First-principles data

Si vacancy near the 4H-SiC/nitrided SiO2 interface, polar faces, 3.8 Å into the 4H-SiC from interface 2, the C face, (000-1), of 4H-SiC against nitrided SiO2, at a site bonded to 4 C
functional: HISS
remark: one site in one model; the same calculation in HSE06 missed its lab check
ε(-1/-2) − E_VBM, 4H-SiC: 2.83 eV
ε(-2/-3) − E_VBM, 4H-SiC: 3.28 eV